First-principles data

Task: estimate the rev-vdW-DF2 result for W₃S₃TeSe₂ [No. 8].
Answer: hole effective mass (harmonic mean over directions) 0.836 m₀, Hill shear modulus 36.07 GPa, Young's modulus E in the Hill approximation 88.06 GPa and νH 0.221

Q: What does LDA give for Sn2GeSi2CN8 [Pm] (remark: doubtful)?
A: The hole effective mass (harmonic mean over directions) is 1.534 m₀.

Q: What does PBE+D3 give for CsRbAgInCl₆ [No. 216] (remark: doubtful)?
A: The hole effective mass (harmonic mean over directions) is 0.703 m₀.

Q: What does LDA give for a two-dimensional crystal of WMoS₃Se [No. 8] (1L)?
A: The hole effective mass (harmonic mean over directions) is 0.520 m₀.